First-principles data

reaction Rh(acac)(cod)* → Rh(acac)* + cod* on Rh(111) precovered with 3.8 NH per nm², 1.57 nm² cell, acac: acetylacetonate, cod: 1,5-cyclooctadiene; rev-vdW-DF2 (remark: DFT didn't follow the whole path); dTS(Rh-C), breaking bond 3.34 angstrom; absolute value of the transition-state imaginary frequency, frozen slab 61 cm⁻¹; q_Bader(ads) at the TS -0.44 e; zero-point energy correction to the forward activation energy -0.10 eV
the reaction Rh(C2H4)(CO)2* → Rh(CO)2* + C2H4* on Al/Rh-terminated RhAl(110); rev-vdW-DF2; dTS(Rh-C), breaking bond 3.15 angstrom; absolute value of the transition-state imaginary frequency, frozen slab 34 cm⁻¹; q_Bader(ads) at the TS -1.17 e; zero-point energy correction to the forward activation energy -0.07 eV
the reaction Rh(CH2CHCH)* → Rh* + CH2CHCH* on Si-terminated MnP-type RhSi(011) (axes b < a < c); rev-vdW-DF2 (remark: DFT didn't follow the whole path); dTS(Rh-C), breaking bond 3.02 angstrom; absolute value of the transition-state imaginary frequency, frozen slab 68 cm⁻¹; q_Bader(ads) at the TS -1.78 e; zero-point energy correction to the forward activation energy -0.03 eV